First-principles data

According to DFT (PBE), Ba2SnTiO6 (P4mm) has a mean atomic volume of 13.9 Å³ per atom.
At the DFT (PBEsol) level, monoclinic ZrPb2GeN4 (Cm) (at 20 GPa) shows a harmonic mean of the directional hole effective masses of 0.593 m0.